Computed values

LaBeSbO [P4/nmm]; DFT-PBE; electron band mass: 0.36 mₑ
TiO₂(B) [C2/m, No. 12], +2.4% uniaxial strain along [001]; GFN1-xTB (tight binding) (remark: doubtful); electron band mass: 2.42 mₑ [experimental value: unstrained TiO2 (anatase, I41/amd): electron mass 1 m_e (smallest effective mass, slightly oxygen-deficient)]
YSc5GaN7 [Cm]; mBJ; electron band mass: 0.39 mₑ
gallium aluminum nitride (Ga₃Al₂N₅) [I4̄m2, No. 119]; LAK; electron band mass: 0.24 mₑ
Pb3ZrTi2O9 [Pm], -1% uniaxial strain along [010]; DFT-PBEsol (remark: doubtful); electron band mass: 1.02 mₑ
GeSiO₄ [P321, No. 150], -2.4% biaxial strain in the (0001) plane; DFT-PBE; electron band mass: 0.56 mₑ
rubidium sodium indium fluoride (Rb₂NaInF₆) [Fm3̄m, No. 225]; rSCAN; electron band mass: 0.58 mₑ
InTeI [P2₁/c, No. 14]; r2SCAN+D3(BJ); electron band mass: 1.11 mₑ
MgCdZnO3 [P3m1], -1.5% uniaxial strain along [1-100]; PBE+D3(BJ); electron band mass: 0.19 mₑ
Zn₃CdS₂Se₂ [P3m1, No. 156], -3.6% biaxial strain in the (0001) plane; DFT (LDA) (remark: doubtful: the gap is so narrow that the bands may be inverted); electron band mass: 0.08 mₑ
K3InCl6 [Fm-3m], at 4.5 GPa; DFT-r2SCAN; electron band mass: 0.50 mₑ
In4TeSeS2 [P3m1]; PBE+D3(BJ) (remark: doubtful: the gap is so narrow that the bands may be inverted); electron band mass: 0.06 mₑ